tetragonal W5Ir4Ni(110) surface (P4/mmm, no. 123), 7.7 Å thick
functional: DFT-r2SCAN
γ_surf: 3.53 J/m²

monoclinic Ti2CoIn(100) surface (C2/m, no. 12), 6.2 Å thick
functional: DFT-r2SCAN
γ_surf: 1.72 J/m²

monoclinic Pd2InSb(001) surface (P21/c, no. 14), 12.3 Å thick
functional: PET-MAD-S 1.6 (machine-learned potential)
γ_surf: 1.16 J/m²

monoclinic Pt2Ni8Ga(100) surface (C2/m, no. 12), 12.3 Å thick
functional: DFT-HSE06
remark: doubtful: it includes the strain energy of another functional's geometry
γ_surf: 1.74 J/m²